At the r²SCAN level, rhombohedral S3 Sc1 Y1 (space group No. 161) shows a calculated direct band gap of 2.47 eV.
According to r2SCAN+rVV10, Nb4S9 (space group P3m1) (remark: the magnetic order is undecided) has a magnetization M of 0.00 μB per atom.
At the vdW-DF3-opt2 level, rhombohedral F3 Nb4 S8 Si1 (space group No. 160) shows an exfoliation energy normalised by in-plane area of 11.4 meV/Å².
According to HSE, orthorhombic Ca3 O4 Sr1 (space group No. 65) has a calculated direct band gap of 5.09 eV and a calculated band gap with SOC of 5.04 eV.
According to r2SCAN+rVV10, HfTi2O6 (space group C2/m) has an average volume per atom of 12.7 A^3/atom.
At the r2SCAN+U level, triclinic Cr5 Mn2 O12 Sb1 (space group No. 2) shows a magnetization M of 0.00 μB per atom.
At the r²SCAN level, the (101̄) monoclinic Er2 K3 Rh1 S6 surface (space group No. 12) (remark: 4f levels left out) shows an ionization potential (IP) of 4.22 eV.
At the r²SCAN level, tetragonal Sb1 V1 W4 (space group No. 129) shows a maximum local magnetic moment of 1.14 Bohr magnetons, a magnetization of 0.00 T, an absolute value of the spin polarization at E_F of 0.00 % and a FM stabilisation energy against the most favourable competing order of -10 meV per magnetic atom.